Computed values

crystal	method	remark	d_min(adatom–Al) at the saddle point of the lowest-energy hopping path [Å]	perpendicular height at the transition state for the most favourable hop, referenced to the clean surface's highest atom [Å]	magnitude of the adatom's Hirshfeld spin moment at the transition state of the lowest-barrier hop [μ_B]
individual Al ad-atom on Al(111) whose topmost layer has one in four atoms replaced by W	r2SCAN+rVV10	the added element's arrangement is assumed	2.74	2.13	0.00